Formula; Space group; Case; Method; Remark; Result
perovskite KMgF3; Pm-3m; -; PBE+D3(BJ); doubtful; direction-averaged hole mass m_h (harmonic mean) 2.519 m0
strontium disilicide; P-3m1; -; PBE; -; "D(E) averaged from about 0.2 eV below to about 0.2 eV above E_F 0.223 states/eV per atom; mean Fermi velocity ⟨v_F⟩ 6.237 10⁵ m/s"
vanadium bismuth antimonide (V6Bi3Sb); R3m; -; PBEsol; -; theoretical electronic band gap 0.00 eV
Sn2CSi; P3m1; -; SevenNet-l3i5 (machine-learned potential); -; heat of formation 0.69 eV/atom
CsRbPdBr3Cl3; C2; -; LDA; doubtful: it includes the strain energy of another functional's geometry; energy relative to the composition-weighted average of CsRbPdCl6 and CsRbPdBr6 in their F-43m forms 4.362 meV atom⁻¹
Ruddlesden–Popper Sr3Ti2O7; I4/mmm; substitutional Y impurity at the Sr site (YSr) (12-fold site), 1 of 6 replaced; PBE; doubtful: the moment doesn't fit the electron count, so bands are partly filled on this k-mesh; "total magnetization of the cell 0.727 μB; largest atomic spin magnetic moment 0.124 μB"
M'-lutetium tantalate; -; -; PBEsol; -; average electron effective mass 1.88 m0
PdPtTe2Se2; P3m1; neutral Te vacancy (next to 3 Pd), 24-atom cell, from the pure elements; PET-MAD-S 1.6 (machine-learned potential); -; E_form 1.15 eV
ordered GaTe0.25Se0.5S0.25; P2/m; nanosheet, thickness 1 layer; PBE0@PBE; -; theoretical electronic band gap 2.92 eV
lithium antimonide; Pm-3m; neutral Li-on-Sb antisite defect (LiSb), periodic cell with 32 atoms; revTPSS; -; D(E) averaged from about 0.4 eV below to about 0.4 eV above E_F 0.272 states/eV per atom
AlGaSb2; C222; -; PBE; -; V/N 24.3 Å³/atom
HfTiV2Zn12; I4/mmm; -; LDA; doubtful: it includes the strain energy of another functional's geometry; heat of formation -0.09 eV/atom